Simulation summary

According to a mean-field microkinetic model on optB88-vdW//rev-vdW-DF2 (worse than guessing on published processes), thermal (non-plasma) ALD of TiSi2 on the Si/Ti-terminated C54-TiSi2(131) surface (lattice axes a < b < c), Ti(CH3)Cl3 first, then Si3H8 (doses: 10 Pa for 2 s then 100 Pa for 10 s, with 5 s purges) (remark: this model missed its lab check; growth from the precursor alone may be false; the model has no sink for the precursor's carbon, so any that stays limits growth; saturation is unsure, as dense layers rebuild the surface; no growth of TiSi2, with solid SiC favoured; that may be false, as this functional puts deposition too far uphill) has a net number of Si atoms deposited per unit area per cycle at 100 °C of 0.00 atoms/nm² and a net number of Ti atoms deposited per unit area per cycle at 100 °C of 0.00 atoms/nm².

At the level of a mean-field microkinetic model on rev-vdW-DF2 (worse than guessing on published processes), thermal ALD of Ti5Si3 on Si/Ti-terminated Ti5Si3(0001) from Ti(CH3)Cl3, then SiH2I2 (doses: 10 Pa for 2 s then 100 Pa for 10 s, with 5 s purges) (remark: this model missed its lab check; growth from the precursor alone may be false; the model has no sink for the precursor's carbon, so any that stays limits growth; saturation is unsure, as dense layers rebuild the surface; no growth of Ti5Si3, with solid C favoured; that may be false, as this functional puts deposition too far uphill) shows a net number of Si atoms deposited per unit area per cycle at 200 °C of 0.00 atoms/nm² and a net number of Ti atoms deposited per unit area per cycle at 200 °C of 0.00 atoms/nm².